DFT results

## CdCaS2O8 (space group Amm2), uniaxial [100] strain of +2.4%, laterally clamped
DFT (PBEsol) results
mean nearest-neighbour distance: 1.635 Å
shortest O–X distance (X in the first shell): 1.483 Å
distance from oxygen to the furthest atom in its first coordination sphere: 1.496 Å

## ordered Mg0.6Zn0.4O (space group R-3m), shear strain of +2.25% between the [1-100] and [11-20] directions
DFT (PBEsol) results
mean nearest-neighbour distance: 2.101 Å
shortest Mg–X distance (X in the first shell): 2.088 Å
distance from magnesium to the furthest atom in its first coordination sphere: 2.131 Å

## CdSnCs2Cl6 (space group P4/mmm), constrained to the Cs2SnGeCl6 lattice
DFT (PBEsol) results
mean nearest-neighbour distance: 2.848 Å
Cd-site bond length averaged over the 6 nearest neighbours: 2.643 Å

## NiMn (space group R-3m), constrained to the RuNi lattice
DFT (PBEsol) results
mean nearest-neighbour distance: 2.557 Å
Mn-site bond length averaged over the 12 nearest neighbours: 2.572 Å

## TlGaBi2 (space group P4/mmm), +2% biaxial strain in the (001) plane, other dimensions held
DFT (PBEsol) results
mean nearest-neighbour distance: 3.398 Å
shortest Tl–X distance (X in the first shell): 3.398 Å
distance from thallium to the furthest atom in its first coordination sphere: 3.461 Å

## Ni2PdPt (space group R3m), constrained to the FePdNi2 lattice
DFT (PBEsol) results
mean nearest-neighbour distance: 2.443 Å
Pt-site bond length averaged over the 12 nearest neighbours: 2.616 Å

## elemental selenium (Se) (space group P3121), shear strain of +1.2% between the [0001] and [11-20] directions
PBE+D3(BJ) results
mean nearest-neighbour distance: 2.443 Å
shortest Se–X distance (X in the first shell): 2.443 Å
distance from selenium to the furthest atom in its first coordination sphere: 2.445 Å

## RuMo (space group P-6m2), (0001) in-plane biaxial strain of +1.6%, no out-of-plane cell relaxation
DFT (PBEsol) results
mean nearest-neighbour distance: 2.725 Å
shortest Mo–X distance (X in the first shell): 2.725 Å
distance from molybdenum to the furthest atom in its first coordination sphere: 2.783 Å

## zincblende mercury(II) selenide, (001) in-plane biaxial strain of +4.5%, no out-of-plane cell relaxation
DFT (PBEsol) results
mean nearest-neighbour distance: 2.736 Å
shortest Hg–X distance (X in the first shell): 2.736 Å
distance from mercury to the furthest atom in its first coordination sphere: 2.736 Å

## Pb2OF2 (space group C2/m), on the lattice of Sn2OF2
r²SCAN+rVV10 results
mean nearest-neighbour distance: 2.203 Å
mean first-shell distance at the Pb site: 2.283 Å

## cadmium(II) telluride (CdTe) (space group P6422), uniaxial [0001] strain of +2%, laterally clamped
DFT (PBEsol) results
mean nearest-neighbour distance: 2.861 Å
shortest Te–X distance (X in the first shell): 2.861 Å
distance from tellurium to the furthest atom in its first coordination sphere: 2.861 Å

## MgSn7O8 (space group I4mm), +3.6% shear strain between [100] and [001]
PBE+D3(BJ) results
mean nearest-neighbour distance: 2.187 Å
shortest Mg–X distance (X in the first shell): 1.984 Å
distance from magnesium to the furthest atom in its first coordination sphere: 1.986 Å